Computed values

DFT-r2SCAN run on Y3ScSn2 (Ibam, orthorhombic) finished: mean Bader basin volume (Y) = 20.9 Å³, mean Bader basin volume (Sc) = 16.3 Å³, mean Bader basin volume (Sn) = 44.0 Å³
DFT-r2SCAN run on TlGa(SeO4)2 (C2/m, monoclinic) finished: mean Bader basin volume (Tl) = 30.5 Å³, mean Bader basin volume (Ga) = 6.8 Å³, mean Bader basin volume (Se) = 8.4 Å³, mean Bader basin volume (O) = 15.5 Å³
DFT-r2SCAN run on Na4Mg3H10 (I4/mmm) finished: mean Bader basin volume (Na) = 9.8 Å³, mean Bader basin volume (Mg) = 5.6 Å³, mean Bader basin volume (H) = 14.2 Å³
DFT-r2SCAN run on ordered Mg0.5Cd0.5S (P1, triclinic) finished: mean Bader basin volume (Mg) = 6.4 Å³, mean Bader basin volume (Cd) = 19.9 Å³, mean Bader basin volume (S) = 33.5 Å³
DFT-r2SCAN run on TaNiAs2 (Pnma, orthorhombic) finished: mean Bader basin volume (Ta) = 13.8 Å³, mean Bader basin volume (Ni) = 11.5 Å³, mean Bader basin volume (As) = 18.1 Å³
DFT-r2SCAN run on TiRhPdSn (I-4m2, tetragonal) finished: mean Bader basin volume (Ti) = 10.1 Å³, mean Bader basin volume (Rh) = 18.7 Å³, mean Bader basin volume (Pd) = 17.8 Å³, mean Bader basin volume (Sn) = 17.3 Å³
DFT-r2SCAN run on Pd2Au8Sn (C2/m) finished: mean Bader basin volume (Pd) = 15.5 Å³, mean Bader basin volume (Au) = 18.1 Å³, mean Bader basin volume (Sn) = 16.4 Å³
DFT-r2SCAN run on PdPt9Zn2 (P4/mmm, tetragonal) finished: mean Bader basin volume (Pd) = 13.5 Å³, mean Bader basin volume (Pt) = 16.2 Å³, mean Bader basin volume (Zn) = 9.7 Å³
DFT-r2SCAN run on Mg2SnS (R-3m) finished: mean Bader basin volume (Mg) = 6.4 Å³, mean Bader basin volume (Sn) = 40.8 Å³, mean Bader basin volume (S) = 30.5 Å³
DFT-r2SCAN run on LaYRh2 (P4/mmm, tetragonal) finished: mean Bader basin volume (La) = 20.6 Å³, mean Bader basin volume (Y) = 14.7 Å³, mean Bader basin volume (Rh) = 25.1 Å³
DFT-r2SCAN run on CrMnPtZn (F-43m, cubic) finished: mean Bader basin volume (Cr) = 11.9 Å³, mean Bader basin volume (Mn) = 11.4 Å³, mean Bader basin volume (Pt) = 21.6 Å³, mean Bader basin volume (Zn) = 12.0 Å³
r2SCAN+U run on TiTaO4 (I41md) finished: mean Bader basin volume (Ti) = 8.3 Å³, mean Bader basin volume (Ta) = 9.0 Å³, mean Bader basin volume (O) = 12.8 Å³